Calculated properties

Calculations on an N atom (bonded to 2 C and Hf, and to Hf of the surface) of intact adsorbed HfCp(NMe2)3 on hydroxylated (-111) face of monoclinic-phase HfO2 bearing 2.3 terminal and 2.3 bridging OH groups per square nanometer (coverage 0.76 × 10¹⁴ cm⁻²) with PBEsol ΔSCF on r²SCAN+rVV10 geometries (remark: not checked against measurements) yield a core-level N 1s binding-energy shift (relative to N bonded to 2 C and Hf in gaseous HfCp(NMe2)3) of 0.75 eV.
Calculations on an N atom (in C11H24N3Zr, which has no bond to the surface; bonded to 2 C and Zr; one of 2 alike) of reacted ZrCp(NMe2)3 (turned into C11H24N3Zr (with H from the slab, with no bond to the surface)) on Ru(0001) with 1 ML of H in fcc sites (coverage 0.99 × 10¹⁴ cm⁻²) with r²SCAN ΔSCF on r²SCAN+rVV10 geometries (remark: not checked against measurements; other products may be lower; the hole is probably overscreened in this small cell; a charge-transfer final state, so the main line may lie higher) yield a core-level N 1s binding-energy shift (relative to N bonded to 2 C and Zr in gaseous ZrCp(NMe2)3, after adding the adsorbate-free surface's work function) of 1.68 eV and a final-state (screening) part of the N 1s shift (relative to N bonded to 2 C and Zr in gaseous ZrCp(NMe2)3, after adding the adsorbate-free surface's work function) of -1.23 eV.
Calculations on an N atom (in a molecule with no bond to the surface; bonded to H and 2 Si; accepting an H bond from O) of intact adsorbed SiMe3(NHSiMe3) on α-cristobalite SiO2(101) surface with 4.9 single silanol groups per nm² (coverage 0.61 × 10¹⁴ cm⁻²) with r²SCAN ΔSCF on r²SCAN+rVV10 geometries (remark: not checked against measurements) yield a core-level N 1s binding-energy shift (relative to N bonded to H and 2 Si in gaseous SiMe3(NHSiMe3)) of 0.47 eV, an initial-state part of the N 1s shift (relative to N bonded to H and 2 Si in gaseous SiMe3(NHSiMe3)) of 1.12 eV and a final-state (screening) part of the N 1s shift (relative to N bonded to H and 2 Si in gaseous SiMe3(NHSiMe3)) of -0.65 eV.
With HSE06 ΔSCF on r²SCAN geometries, we obtain for a germanium-for-silicon substitution complexed with a nitrogen vacancy (Ge_Si–V_N) in β-silicon nitride in P63/m, no. 176 (charge -1, on the N site with 3 Si at 1.73 to 1.74 Å, atom: N with 2 Si at 1.69 to 1.70 Å and 1 Ge at 1.89 Å, 1.9 Å from the defect) (remark: such values missed their lab check) a core-level N 1s binding-energy shift (relative to the same site in the perfect crystal) of -1.07 eV and a core-level N 1s binding-energy shift (relative to the mean over N's sites in the perfect crystal) of -1.38 eV.
With r²SCAN ΔSCF on HSE06 geometries, we obtain for an N atom (bonded to 3 Ga at 1.86 to 1.87 Å; 5.6 Å from the defect's centre; 0.8 Å into the Al0.25Ga0.75N from the interface at the N face (000-1) of Al0.25Ga0.75N) at an N vacancy (charge -1; 1.4 Å into the amorphous Si3N4 from the interface at the N face (000-1) of Al0.25Ga0.75N) in a stack of Al0.25Ga0.75N with Si3N4 films on its polar faces (remark: atoms' shifts narrowly missed their lab check; one small model of the interface; not converged with the cell's size) a core-level N 1s binding-energy shift (relative to the mean line inside the Al0.25Ga0.75N without the defect) of -1.11 eV.